formula; system; functional; remark; segregation energy from a substitutional site in bulk Si (negative if bound) [eV]
As substituting for Si at the Σ5 (310)[001] symmetric tilt grain boundary in diamond-cubic Si; substituting for Si 3.6 Å from the boundary plane, charge +1, one solute atom per 0.94 nm²; DFT-r2SCAN; "not checked against measurements; no finite-size charge correction"; -0.01